compound	case	functional	remark	incorporation energy (negative if favourable) [eV]
clean AlAs(110) surface	reaction Zn (adatom) + Al (top layer) → Zn (top layer) + Al (adatom) (incorporation of an adatom), computational cell spanning 1.36 nm^2	r²SCAN+rVV10	not checked against measurements	0.14
clean GaP(110) surface	reaction Be (adatom) + Ga (top layer) → Be (top layer) + Ga (adatom) (incorporation of an adatom), computational cell spanning 1.25 nm^2	HSE06-D3(BJ)//r²SCAN+rVV10	not checked against measurements	-1.36